Crystal, Symmetry, Method, Colour CIELAB (L*), Colour CIELAB (a*), Colour CIELAB (b*), Colour CIELAB (C*)
tetragonal SrMgNi₈Sn₄, "I422, #97", r2SCAN, 72, 0.00, 6, 6
monoclinic Zn₂Ga₅, "C2/c, #15", r2SCAN, 92, 0.00, -2, 2
CaNiIn, Pnma, r2SCAN, 77, 1, 3, 3
Mg7Pd2In2, Immm, r2SCAN, 86, -3, -6, 6